Calculated properties

Q: What does r²SCAN+rVV10 give for a surface Al atom (bonded to 6 Ni and 4 Al, and to C of the adsorbate; level with the adsorbate-free surface's top heavy atom) beside intact adsorbed CH3 on bare NiAl (110) substrate (coverage = 1.08/nm2)?
A: The minimum Al–Ni bond length is 2.44 Å, the longest Al–Ni bond length is 2.52 Å, the minimum bond distance r_min(Al–Al) is 2.86 Å, the maximum bond distance r_max(Al–Al) is 2.95 Å and the Al–C bond length to the adsorbate is 2.16 Å.